First-principles data

Calculations on an O atom (bonded to 1 In, 1 Ga and 2 Zn; 2.60 Å from the defect) at an O vacancy (charge +2; the missing O was bonded to 1 In and 3 Zn; nearest metals Zn at 2.0 Å, Zn at 2.0 Å, In at 2.4 Å, Zn at 2.5 Å and Zn at 2.9 Å) in non-crystalline In–Ga–Zn oxide with [In]:[Ga]:[Zn] = 1:3:6 with r²SCAN (remark: such values missed their lab check; a learned potential made the glass) yield a ¹⁷O quadrupolar coupling constant C_Q of -2.14 MHz and an asymmetry parameter of the nuclear quadrupole interaction of 0.30.
Calculations on a N–Be defect pair (N_P–Be_In) in zinc-blende indium phosphide (in its lowest form at each charge) with DD-r2SCAN yield a min eig(Pij), elastic dipole tensor, q = +2, EF − E_VBM = 0 (positive for expansion) of 2.9 eV, an intermediate principal value of the elastic dipole tensor (positive = expansive) for charge state +2, Fermi level at the VBM of 6.3 eV and an elastic dipole tensor, max. principal value (q = +2, EF at VBM, > 0 for expansion) of 10.7 eV.
With RPBE on rescaled r2SCAN geometries, we obtain for a free-standing 0.75 nm diameter [10-10] nanowire of Pt2Al3 (space group P-3m1) (20 atoms per repeat, as Al12Pt8) (remark: not checked against measurements; partly reconstructed from the ideal cut; a lower structure may have been missed) an energy per atom relative to the bulk crystal at 0 K of 0.815 eV/atom and an excess energy per unit nominal surface area at 0 K of 1.49 J/m2.
Calculations on the ligand transfer F* + HCl → Cl* + HF, which hands Cl to the added Hf atom (originally bonded to 6 F) on HfF4(100) with an extra HfF4 formula unit (1.52 nm² cell) with RPBE//r2SCAN+rVV10 (remark: not checked against measurements) yield an energy of the most stable bound state found, relative to the separated reactants of -0.11 eV and a ΔE_reaction, most strongly bound state found to noninteracting products of 0.46 eV.
Calculations on Ir migration by the interstitial mechanism in TiB2 (space group P6/mmm) with PBEsol on r2SCAN geometries (remark: not checked against measurements; may not be converged with the cell's size) yield a solution energy at the highest saddle point, relative to bulk Ir of 11.88 eV.
With r2SCAN+rVV10//rev-vdW-DF2, we obtain for the dissociation of adsorbed SiClF2 into adsorbed SiClF and F on the Co/Si-terminated CoSi2(110) surface (remark: not checked against measurements) a surface reaction energy ΔE, each adsorbate in its own cell of 0.29 eV.
Calculations on a loss peak (mostly the rock of CH3 bonded to N; the higher in wavenumber of 2 such) in the infrared difference spectrum (after less before, reacting groups only, field normal to the surface, 20 cm-1 line width) of the step O-Hf(C5H5)(NMe2)(OH)* + H2O → O-Hf(C5H5)(OH)2* + HNMe2 (earlier: HfCp(NMe2)3 binds at O-H and loses NMe2 as HNMe2, then H2O replaces the grafted group's NMe2 with OH, releasing HNMe2) on α-cristobalite SiO2(101) surface with 4.9 single silanol groups per nm² (1.6 nm² cell) with r2SCAN+rVV10 (remark: not checked against measurements; the product may have lower forms) yield an equivalent single-line IR intensity of the bleach (peak-height basis, per cell) of 7.5 km/mol.
With CCSD(T)//ωB97X-D3(BJ), we obtain for the gas-phase dissociation SiMe3(CF3) → SiMe3 + CF3 (remark: not checked against measurements) a 0 K bond dissociation energy of 4.05 eV.